Computed values

[r²SCAN+rVV10] bixbyite Lu2O3(110) with a cubic Sc2O3(110) overlayer: separation work = 3.33 J/m2, minimum distance across the interface d_min = 2.08 Å, interface dipole potential step ΔV = 0.742 eV
[r²SCAN] trigonal Ta6C2N in P-31m, trigonal: formation enthalpy = -0.80 eV atom⁻¹
[r²SCAN+rVV10 with HSE06 band edges] rhombohedral Sb(0001)/hexagonal AlN(11-20) Schottky contact (remark: this method failed a lab check: a barrier's change between two metals on one substrate): Φ_Bn = 3.19 eV, Φ_Bp = 2.46 eV
[r²SCAN] MgTa4N3 in P-1: magnetic moment per atom = 0.00 Bohr magnetons per atom
[r²SCAN+rVV10] orthorhombic AlGaN2(110) [wurtzite (10-10)] with a hexagonal Mg(10-10) overlayer, lattice match 2 (remark: this method failed a lab check: work of separation): separation work = 2.22 J/m2
[r²SCAN] orthorhombic V5B6 in Cmmm, orthorhombic: crystal density = 5.60 g cm⁻³, E_hull (compound itself excluded from the hull) = 6 meV/atom, electronic density of states at the Fermi level N(E_F) = 0.36 per eV per atom
[r²SCAN+rVV10] monoclinic PbTi3O7(001) with a rhombohedral YOF(0001) overlayer: separation work = 1.21 J/m2, minimum distance across the interface d_min = 2.00 Å, interface dipole potential step ΔV = -0.477 eV
[r²SCAN+rVV10] cubic Li2S(111) with a cubic Ge(111) overlayer: separation work = 0.531 J/m2, minimum distance across the interface d_min = 2.99 Å, interface dipole potential step ΔV = 1.02 eV
[r²SCAN+rVV10] rhombohedral CdCl2(0001) with a hexagonal Ru7B3(0001) overlayer (remark: this method failed a lab check: work of separation): separation work = 0.782 J/m2
[r²SCAN] monoclinic ScBiCa2O6 in P21/c, monoclinic: average volume per atom = 12.8 Å3/atom
[r²SCAN+rVV10] hexagonal WC(11-20) with a hexagonal Ru(10-11) overlayer, lattice match 4: separation work = 6.12 J/m2, minimum distance across the interface d_min = 1.96 Å, contact potential difference (CPD) = 0.199 eV
[r²SCAN+rVV10] rhombohedral RbNdS2(10-14) with a hexagonal BeO(11-20) overlayer: separation work = 0.444 J/m2, minimum distance across the interface d_min = 2.29 Å, interface dipole potential step ΔV = 0.827 eV
[r²SCAN+rVV10] Fm-3m NaBr(110) on I4/mmm Dy2O2Te(103): separation work = 0.454 J/m2, minimum distance across the interface d_min = 2.40 Å, interface dipole potential step ΔV = -0.676 eV
[r²SCAN with HSE06 band edges] WSi2 on GaSb(110) (remark: this method failed a lab check: a barrier's change between two contacts on one III–V crystal; this method failed a lab check: a barrier's change between two nitrides or other such compounds on Si or Ge): Φ_Bn = 0.264 eV, Φ_Bp = 0.273 eV
[r²SCAN] MnP-type nickel monosilicide: magnetic moment per atom = 0.00 Bohr magnetons per atom
[r²SCAN+rVV10] P-3m1 La2O3(0001) on R-3m TlErS2(0001): separation work = 0.274 J/m2, minimum distance across the interface d_min = 3.31 Å, interface dipole potential step ΔV = -0.0994 eV